Computed values

Q: What does r2SCAN+D3(BJ) give for the N_S defect (site 2 of 6) in NbW3S6Te2 (P3m1) (on 1 of 18 sublattice sites)?
A: The substitutional energy is 1.9 eV.

Q: What does DFT-PBEsol give for the Ti_Mn defect in Li2MnBr5 (Cm) (on 1 of 4 sublattice sites)?
A: The substitutional energy is -2.4 eV.